Computed values

| compound | case | method | remark | energy relative to the wurtzite phase [meV per formula unit] |
|---|---|---|---|---|
| AlN in the NaCl (B1) structure containing 16.7% magnesium and 16.7% tin on the metal sites | zero pressure, one Al₃₂Mg₈Sn₈N₄₈ SQS | HSE06 on r²SCAN+rVV10 geometries | the same calculation in r2SCAN+rVV10 missed its lab check | 295.5 |
| Be-Sn codoped zincblende AlN with 25% and 25% of the cations replaced, respectively | zero pressure, one Al₂₄Be₁₂Sn₁₂N₄₈ SQS | DFT-LDA | not checked against measurements | 25.3 |
| Al₀.₆₇Sc₀.₃₃N in the NaCl (B1) structure containing 4.17% magnesium and 4.17% silicon on the metal sites | zero pressure, one Al₂₈Sc₁₆Si₂Mg₂N₄₈ SQS | DFT (PBEsol) | the same calculation in r2SCAN+rVV10 missed its lab check | 37.3 |
| zinc blende Al0.67Sc0.33N with Zn on 4.17% of the cation sites and Hf on 4.17% of the cation sites | stress-free, one quasi-random Al28Sc16Hf2Zn2N48 cell | r²SCAN+rVV10 | not checked against measurements | 115.3 |
| AlN, layered hexagonal, buckling suppressed by constraint, cation-site dopants Sr (4.17%) and Zr (4.17%) | zero pressure, one Al₄₄Sr₂Zr₂N₄₈ SQS | DFT (r2SCAN) | not checked against measurements | 246.8 |
| rock salt Al0.75Sc0.25N with Ca on 2.08% of the cation sites and Si on 2.08% of the cation sites | stress-free, one quasi-random Al34Sc12SiCaN48 cell | HSE06 on r²SCAN+rVV10 geometries | the same calculation in r2SCAN+rVV10 missed its lab check | 186.8 |
| Be-Si codoped zincblende GaN with 16.7% and 16.7% of the cations replaced, respectively | zero pressure, one Ga₃₂Be₈Si₈N₄₈ SQS | r²SCAN+rVV10 | not checked against measurements | -16.9 |
| rock salt Zn0.67Mg0.33O with Ca on 16.7% of the cation sites | stress-free, one quasi-random Zn24Mg16Ca8O48 cell | DFT (PBEsol) | the same calculation in r2SCAN+rVV10 missed its lab check | 6.5 |
| ZnO, layered hexagonal, buckling suppressed by constraint, cation-site dopants Li (8.33%) and B (8.33%) | zero pressure, one Zn₄₀Li₄B₄O₄₈ SQS | DFT-LDA | not checked against measurements | 151.1 |
| rock salt AlN with Ga on 4.17% of the cation sites and Y on 4.17% of the cation sites | stress-free, one quasi-random Al44Ga2Y2N48 cell | DFT-LDA | the same calculation in r2SCAN+rVV10 missed its lab check | 249.6 |
| rock-salt Zn₀.₆₇Mg₀.₃₃O doped with 8.33 at.% Ca (cation basis) | zero pressure, one Zn₂₈Mg₁₆Ca₄O₄₈ SQS | DFT (PBEsol) | the same calculation in r2SCAN+rVV10 missed its lab check | 33.7 |
| ZnO in the NaCl (B1) structure containing 25% sodium and 25% aluminum on the metal sites | zero pressure, one Zn₂₄Na₁₂Al₁₂O₄₈ SQS | DFT (r2SCAN) | the same calculation in r2SCAN+rVV10 missed its lab check | -7.6 |
| layered hexagonal (held flat) GaN with Zn on 8.33% of the cation sites and Ge on 8.33% of the cation sites | stress-free, one quasi-random Ga40Zn4Ge4N48 cell | DFT-LDA | not checked against measurements | 448.1 |
| GaN in the NaCl (B1) structure containing 12.5% lithium and 25% hafnium on the metal sites | zero pressure, one Ga₃₀Hf₁₂Li₆N₄₈ SQS | DFT (PBEsol) | the same calculation in r2SCAN+rVV10 missed its lab check | 249.5 |
| Al₀.₇₅Sc₀.₂₅N:Hf,C (rock salt, Hf cation fraction 2.08%, C anion fraction 2.08%) | zero pressure, one Al₃₅Sc₁₂HfCN₄₇ SQS | DFT-LDA | the same calculation in r2SCAN+rVV10 missed its lab check | 49.2 |
| GaN in the NaCl (B1) structure containing 25% zinc and 8.33% tungsten on the metal sites | zero pressure, one Ga₃₂Zn₁₂W₄N₄₈ SQS | DFT (PBEsol) | the same calculation in r2SCAN+rVV10 missed its lab check | 590.4 |
| Zn₀.₆₇Mg₀.₃₃O in the layered hexagonal phase constrained to stay flat, with S replacing 8.33% of the anions | zero pressure, one Zn₃₂Mg₁₆O₄₄S₄ SQS | HSE06 on r²SCAN+rVV10 geometries | not checked against measurements | 116.0 |
| layered hexagonal phase of ZnS with a calcium cation fraction of 8.33%, constrained to stay flat | zero pressure, one Zn₄₄Ca₄S₄₈ SQS | HSE06 on r²SCAN+rVV10 geometries | not checked against measurements | 281.2 |
| Ga-doped layered hexagonal Zn₀.₆₇Mg₀.₃₃O with charge-compensating cation vacancies (Ga on 4.17%, vacancies on 2.08% of cation sites), layers held flat | zero pressure, one Zn₂₉Mg₁₆Ga₂O₄₈ SQS | DFT (PBEsol) | not checked against measurements | 38.4 |
| rock salt Zn0.67Mg0.33O with Sc on 4.17% of the cation sites and compensating vacancies on 2.08% of the cation sites | stress-free, one quasi-random Zn29Mg16Sc2O48 cell | HSE06 on r²SCAN+rVV10 geometries | the same calculation in r2SCAN+rVV10 missed its lab check | 67.1 |
| rock salt ZnO with Al on 8.33% of the cation sites and compensating vacancies on 4.17% of the cation sites | stress-free, one quasi-random Zn42Al4O48 cell | DFT-LDA | the same calculation in r2SCAN+rVV10 missed its lab check | 142.9 |
| Ce-doped layered hexagonal Zn₀.₆₇Mg₀.₃₃O with charge-compensating cation vacancies (Ce on 2.08%, vacancies on 2.08% of cation sites), layers held flat | zero pressure, one Zn₃₀Mg₁₆CeO₄₈ SQS | DFT (r2SCAN) | not checked against measurements | 54.3 |
| AlN in the NaCl (B1) structure containing 12.5% gallium and 12.5% gadolinium on the metal sites | zero pressure, one Al₃₆Ga₆Gd₆N₄₈ SQS | r²SCAN+rVV10 | this method missed its lab check | 443.0 |
| Sr-Hf codoped zincblende GaN with 12.5% and 12.5% of the cations replaced, respectively | zero pressure, one Ga₃₆Sr₆Hf₆N₄₈ SQS | DFT-LDA | not checked against measurements; sensitive to the k-mesh or electronic state | 35.4 |